r²SCAN predicts that RhSb<sub>2</sub>O<sub>6</sub> [P4<sub>2</sub>/mnm, no. 136] has a reflectance (λ = 450 nm) of 14 %, a reflectance (λ = 550 nm) of 20 %, a reflectance (λ = 633 nm) of 16 % and a reflectance (λ = 650 nm) of 17 %. r²SCAN predicts that EuSn [Cmcm] has a Eu 5d electron count per atom (filled states) of 1.5, a mean energy of the filled europium 5d states measured from the Fermi level of -2.27 eV, a Eu 4f electron count per atom (filled states) of 6.9, a mean energy of the filled europium 4f states measured from the Fermi level of -0.31 eV, a Sn 5s electron count per atom (filled states) of 1.3 and a mean energy of the filled tin 5s states measured from the Fermi level of -7.28 eV. HSE06 predicts that Ca<sub>2</sub>HfO<sub>4</sub> [Pbca, no. 61] has a calculated lowest direct bandgap of 6.16 eV, a calculated E<sub>g</sub>^SOC of 6.06 eV and a calculated minimum direct band gap with spin-orbit coupling of 6.12 eV. r²SCAN predicts that ScO [P6<sub>3</sub>/m, no. 176] has a magnitude of the O quadrupole coupling constant of 0.776 MHz and a highest-frequency O NQR line of 0.229 MHz. r²SCAN+U predicts that Li<sub>4</sub>Fe<sub>2</sub>Ti<sub>3</sub>V<sub>3</sub>O<sub>16</sub> [P1, no. 1] has a Bader volume averaged over Li sites of 2.9 Å³, a Bader volume averaged over Fe sites of 8.1 Å³, a Bader volume averaged over Ti sites of 6.7 Å³, a Bader volume averaged over V sites of 7.4 Å³ and a Bader volume averaged over O sites of 13.3 Å³. r²SCAN+rVV10 gives C17H15NO5 [P-1] a V<sub>zz</sub> at the N nucleus of -2.46 ×10²¹ V/m², a (V<sub>xx</sub> − V<sub>yy</sub>)/V<sub>zz</sub> at the N site of 0.21, a magnitude of the N quadrupole coupling constant of 1.21 MHz and a highest-frequency N NQR line of 0.975 MHz. r²SCAN predicts that La<sub>3</sub>Mg<sub>7</sub>Ge<sub>4</sub> [C2/m, no. 12] has a Ge 4p electron count per atom (filled states) of 3.8 and a mean energy of the filled germanium 4p states measured from the Fermi level of -2.59 eV. HSE06 gives TlBa<sub>2</sub>DyS<sub>5</sub> [Cmc2<sub>1</sub>, no. 36] (remark: 4f levels left out) a calculated lowest direct bandgap of 1.69 eV, a calculated E<sub>g</sub>^SOC of 1.66 eV and a calculated minimum direct band gap with spin-orbit coupling of 1.66 eV. r²SCAN+U gives MgMn<sub>2</sub>(PO<sub>4</sub>)<sub>2</sub> [C2/c, no. 15] an electron effective mass m<sub>e</sub>* at 5° from the (001) normal of 0.53 m_e and an electron effective mass perpendicular to that direction of 0.52 m_e. r²SCAN+U+rVV10 shifted to the HSE06 gap predicts that Na2Fe2Cl7 [P21] has a refractive index for 589 nm light polarised at an angle of 38° to the a-axis of 1.77, a n<sub>b</sub>(589 nm) of 1.78 and a refractive index n for 589 nm light polarised at 32° to the c axis of 1.81. r²SCAN+rVV10 gives C12H8BrCuN2 [P-1] a m<sub>e</sub>* of 8.10 m_e. r²SCAN gives Ac<sub>2</sub>MnSnS<sub>6</sub> [P2<sub>1</sub>/c, no. 14] a Mn 3d electron count per atom (filled states) of 5.3, a DOS-weighted average of E − E<sub>VBM</sub> over occupied Mn 3d states of -2.84 eV, an Ac 6d electron count per atom (filled states) of 1.7, an Ac 5f electron count per atom (filled states) of 0.4, a DOS-weighted average of E − E<sub>VBM</sub> over occupied Ac 5f states of -2.69 eV and a Sn 5s electron count per atom (filled states) of 1.2.